{"compound": "Si on the Cu site at the metastable symmetric Σ5 [001] tilt boundary with (310) boundary plane in θ-CuAl2", "system": "solute concentration at the boundary of 1 atom/0.91 nm²", "method": "r2SCAN", "remark": "not checked against measurements", "E_seg at the most stable segregation site, relative to a substitutional site in bulk CuAl2 (negative if bound) [eV]": -0.12}